| Compound | Case | Theory | Remark | E_rel (q = +3, from the q = +2 geometry) [eV] | Huang–Rhys factor S for relaxation in charge state +3 from the geometry of charge state +2 | Energy of the effective phonon mode at charge +3, 1D configuration coordinate for the +3/+2 transition [meV] | Energy of the effective phonon mode at charge +2, 1D configuration coordinate for the +3/+2 transition [meV] |
|---|---|---|---|---|---|---|---|
| monoclinic hafnium(IV) oxide | C_O–H_i pair, O site with Hf coordination number 3 and average bond distance 2.08 Å, supercell moment 0 μB for charge +3, 1 μB for charge +2, metastable atomic arrangement for charge +2 | HSE06 | it has rearranged away from the named sites; one charge is never the lowest (negative U); such values missed their lab check | 1.21 | 40 | 25 | 26 |